Task: estimate the DFT (PBE) result for In3GaP4 [Cm] (+1.5% biaxial strain in the (001) plane).
Answer: longest P–neighbour distance in the first coordination sphere 2.612 Å and strain perpendicular to the (001) plane -1.166 %

Q: What does DFT (PBE) give for PbAu4GeP4 [Amm2, orthorhombic] (biaxially strained by +0.75% in the (010) plane)?
A: The longest P–neighbour distance in the first coordination sphere is 2.382 Å and the strain perpendicular to the (010) plane is -0.508 %.

Q: What does DFT (PBEsol) give for the indium gallium aluminum phosphide InGa2Al3P6 [Cm, monoclinic] (uniaxial strain ∥ [001]: -0.8%)?
A: The longest P–neighbour distance in the first coordination sphere is 2.527 Å and the avg. transverse strain εT is 0.270 %.

Task: estimate the DFT (PBE) result for Al3GaB2P6 [Cm, monoclinic] (biaxially strained by -4.5% in the (100) plane).
Answer: longest P–neighbour distance in the first coordination sphere 2.380 Å and strain perpendicular to the (100) plane 2.916 %

Task: estimate the DFT (PBE) result for the indium gallium aluminum phosphide InGaAlP3 [Cm, monoclinic] (uniaxial strain ∥ [010]: -1.5%).
Answer: longest P–neighbour distance in the first coordination sphere 2.575 Å and avg. transverse strain εT 0.360 %

Q: What does DFT (PBEsol) give for AlGaPAs [Pmm2, orthorhombic]?
A: The longest P–neighbour distance in the first coordination sphere is 2.380 Å.

Task: estimate the DFT (PBE) result for Al4P3As [Cm, monoclinic] (biaxially strained by +1.2% in the (001) plane).
Answer: longest P–neighbour distance in the first coordination sphere 2.411 Å and strain perpendicular to the (001) plane -0.934 %

Q: What does DFT (PBEsol) give for FeLiPO4 [Pnma, orthorhombic] (remark: not the ground state)?
A: The longest P–neighbour distance in the first coordination sphere is 1.569 Å.

Task: estimate the DFT (PBEsol) result for the tantalum niobium phosphide TaNbP2 [Imm2, orthorhombic] (biaxially strained by +3% in the (001) plane).
Answer: longest P–neighbour distance in the first coordination sphere 2.571 Å and strain perpendicular to the (001) plane -2.647 %

Task: estimate the PBE+D3(BJ) result for P [Cmce, orthorhombic] (at 1 GPa).
Answer: longest P–neighbour distance in the first coordination sphere 2.250 Å and relative volume change -3.593 %

Task: estimate the DFT (PBE) result for Ga4P2AsSb [Pmm2, orthorhombic] (biaxially strained by -1% in the (100) plane).
Answer: longest P–neighbour distance in the first coordination sphere 2.424 Å and strain perpendicular to the (100) plane 0.525 %

Task: estimate the DFT (PBE) result for NaCrP2S7 [C2] (-1.2% biaxial strain in the (001) plane).
Answer: longest P–neighbour distance in the first coordination sphere 2.133 Å and strain perpendicular to the (001) plane 0.718 %

Q: What does DFT (PBEsol) give for the indium gallium aluminum phosphide In4GaAlP6 [Cm, monoclinic] (uniaxial strain ∥ [100]: +1.5%)?
A: The longest P–neighbour distance in the first coordination sphere is 2.540 Å and the avg. transverse strain εT is -0.498 %.

Task: estimate the DFT (PBE) result for TaNbAsP [Imm2] (at 2.5 GPa).
Answer: longest P–neighbour distance in the first coordination sphere 2.560 Å and relative volume change -1.345 %

Q: What does DFT (PBEsol) give for In5AlP6 [Cm] (-3% uniaxial strain along [001])?
A: The longest P–neighbour distance in the first coordination sphere is 2.550 Å and the avg. transverse strain εT is 0.833 %.

Q: What does r2SCAN meta-GGA give for Ag3PS4 [Pmn2_1, orthorhombic] (biaxially strained by +3.6% in the (001) plane)?
A: The longest P–neighbour distance in the first coordination sphere is 2.079 Å and the strain perpendicular to the (001) plane is -3.628 %.

Task: estimate the DFT (PBEsol) result for In2Al5AsSb4P2 [Cm] (+0.5% uniaxial strain along [100]).
Answer: longest P–neighbour distance in the first coordination sphere 2.584 Å and avg. transverse strain εT -0.162 %

Task: estimate the DFT (PBE) result for In4PAs3 [Pmm2, orthorhombic] (biaxially strained by +2.4% in the (001) plane).
Answer: longest P–neighbour distance in the first coordination sphere 2.633 Å and strain perpendicular to the (001) plane -2.669 %

Q: What does DFT (PBE) give for the sodium gold phosphide Na2AuP [Cmcm, orthorhombic] (uniaxial strain ∥ [001]: +1%)?
A: The longest P–neighbour distance in the first coordination sphere is 2.406 Å and the avg. transverse strain εT is -0.234 %.

Task: estimate the DFT (PBE) result for Ga4PAsSb2 [Cm] (-2% biaxial strain in the (001) plane).
Answer: longest P–neighbour distance in the first coordination sphere 2.444 Å and strain perpendicular to the (001) plane 1.374 %

Task: estimate the DFT (PBE) result for InGa2AlP4 [Cm] (-1% biaxial strain in the (010) plane).
Answer: longest P–neighbour distance in the first coordination sphere 2.547 Å and strain perpendicular to the (010) plane 0.600 %

Q: What does DFT (PBE) give for the ruthenium nickel phosphide Ru3Ni3P4 [Pmm2, orthorhombic] (uniaxial strain ∥ [001]: +0.8%)?
A: The longest P–neighbour distance in the first coordination sphere is 2.584 Å and the avg. transverse strain εT is -0.373 %.

Q: What does DFT (PBE) give for the potassium sodium gallium phosphide K2NaGaP2 [Ibam, orthorhombic]?
A: The longest P–neighbour distance in the first coordination sphere is 2.481 Å.

Task: estimate the DFT (PBEsol) result for B4N2AsP [P1] (-1% uniaxial strain along [001]).
Answer: longest P–neighbour distance in the first coordination sphere 1.995 Å and avg. transverse strain εT 0.377 %